DFT results

1. Mo self-diffusion along the Σ3 (112)[1-10] symmetric tilt grain boundary in bcc Mo: PBEsol (remark: the same calculation in r2SCAN missed its lab check) E_m of the Mo vacancy along [1-10] 1.26 eV, E_m of the Mo vacancy along [11-1] 1.05 eV, Mo SIA migration energy along [11-1] 0.00 eV